* rhombohedral Mg3Pb4S3Se4 [R3m], neutral Pb-on-Mg antisite (PbMg) (site 3 of 3), pure-element reservoirs, 42-atom supercell: HSE06 hybrid DFT (remark: doubtful: it includes the strain energy of another functional's geometry) formation energy 1.68 eV
* CaIn2Te4 [Cccm], Bi substituting for Te (site 2 of 2), 1 in 16: HSE06 hybrid DFT calculated widest gap near the Fermi level 0.782 eV, calculated gap between filled and empty levels 0.782 eV, net spin moment of the cell 1 μB, largest spin moment on one atom 0.358 μB
* MgHfZn2 [Fm-3m]: r²SCAN+SOC density of states within about 0.2 eV of the Fermi level 0.268 states/eV per atom, mean Fermi velocity 6.110 10⁵ m/s
* infinite-layer CaCuO2, substitutional Nb impurity at the Ca site (NbCa), 1/8 substitution: HSE06 hybrid DFT (remark: doubtful: this method may have relaxed the cell to another structure than the given one) density of states within about 0.4 eV of the Fermi level 0.110 states/eV per atom
* fergusonite NbO4Y, substitutional Te impurity at the Nb site (TeNb), 1/8 substitution: r²SCAN+D3(BJ) substitution energy 7.65 eV
* rhombohedral Ca2Rh3Zn [R-3m]: HSEsol density of states within about 0.4 eV of the Fermi level 0.411 states/eV per atom
* (010) monoclinic Al2InSb3 surface [Cc], film 20.0 angstroms in thickness: DFT-LDA ionization energy 4.90 eV
* (101) tetragonal CaGa4V2 surface [I4/mmm], film 12.1 angstroms in thickness: HISS calculated band gap 0.00 eV
* trigonal Co3Fe2Pd [P3m1]: WC density of states within about 0.4 eV of the Fermi level 1.278 states/eV per atom, spin polarisation near the Fermi level -36.88 %, largest spin moment on one atom 2.614 μB
* TlNiGaF6 [P312], (11-20) surface, 10.4 Å film: HISS net magnetic moment 0.22 μB/atom
* (110) cubic Cs2F6NaTi surface [Fm-3m], film 12.3 angstroms in thickness: DFT (PBEsol) net magnetic moment 0.10 μB/atom
* LiPoO2Br [P21/m]: HSE06 hybrid DFT volume 18.8 Å³/atom
* monoclinic Hf7Mo6Ti [Pm]: r2SCAN meta-GGA volume 18.5 Å³/atom
* LiIO3 [P3], neutral Li vacancy, 30-atom cell: r2SCAN meta-GGA mean outward shift of the defect site's first shell of neighbours 0.150 Å, largest shift of a host atom 0.450 Å
* (110) tetragonal AuCu2Rh surface [P4/mmm], film 7.8 angstroms in thickness: r2SCAN meta-GGA surface energy 1.68 J/m2
* trigonal InMg2Y3 [P-3m1]: DFT (PBEsol) density of states within about 0.2 eV of the Fermi level 0.938 states/eV per atom, shear modulus (Hill average) 29.84 GPa, Young's modulus (Hill average) 75.10 GPa, elastic constant C11 109.2 GPa, elastic constant C12 30.92 GPa, elastic constant C13 16.33 GPa
* NbVO5 [P21/m], (010) surface, 3.7 Å film: HISS calculated band gap 4.63 eV
* NbSnS2Se2 [P-3m1], neutral Se vacancy, 24-atom cell: MS1 density of states within about 0.4 eV of the Fermi level 0.230 states/eV per atom
* triclinic BaN3W [P1], substitutional C impurity at the N site (CN) (site 6 of 6), 8.33% C-doped: optPBE-vdW (remark: doubtful: the moment doesn't fit the electron count, so bands are partly filled on this k-mesh) net spin moment of the cell 0.749 μB, largest spin moment on one atom 0.112 μB
* monoclinic MgO6Si2Zn [C2/c]: DFT (PBEsol) bulk modulus 93 GPa
* tetragonal AlGa6N8Y [P-42m]: r²SCAN0 calculated widest gap near the Fermi level 4.081 eV, calculated gap between filled and empty levels 4.081 eV
* monoclinic Cu5RuTi6 [Cm], neutral H in an interstitial position (H(i)), supercell of 36 atoms: HSE06 hybrid DFT density of states within about 0.4 eV of the Fermi level 0.501 states/eV per atom
* tetragonal Ac2MgO4 [I4/mmm]: DFT-LDA mean electron effective mass 0.48 m_e
* HfTaTi2Se8 [Cm], sheet, 1 layer: rVV10 formation energy -0.93 eV/atom
* (11-20) trigonal AsHgSb surface [P3m1], film 9.9 angstroms in thickness: r2SCAN meta-GGA ionization energy 4.58 eV
* hexagonal Ga2SeTe [P6_3mc]: r²SCAN+D3(BJ) (remark: doubtful) mean electron effective mass 0.14 m_e
* monoclinic Bi3Sr2 [C2/m]: r2SCAN meta-GGA lattice constant a 9.211 Å, lattice constant b 9.675 Å, lattice constant c 4.599 Å
* trigonal BBrO3Sn2 [P321]: r2SCAN meta-GGA volume 19.5 Å³/atom
* rhombohedral Ag4Al3 [R3], neutral H in an interstitial position (H(i)), supercell of 28 atoms: r2SCAN meta-GGA density of states within about 0.4 eV of the Fermi level 0.276 states/eV per atom
* (11-20) hexagonal AsFrZn surface [P-6m2], film 6.4 angstroms in thickness: r2SCAN meta-GGA surface energy 0.32 J/m2
* Ni4Pd, (100)-oriented slab, roughly 7 Å in thickness, a {211} face of the cubic parent, outermost nickel substituted with cobalt: DFT (PBEsol) density of states within about 0.2 eV of the Fermi level 1.663 states/eV per atom, spin polarisation near the Fermi level -79.33 %, largest spin moment on one atom 1.906 μB
* rhombohedral LaSe2Tl [R-3m], neutral Se-on-Tl antisite (SeTl), supercell of 28 atoms: r2SCAN meta-GGA (remark: doubtful: two programs disagree under PBEsol) largest spin moment on one atom 1.269 μB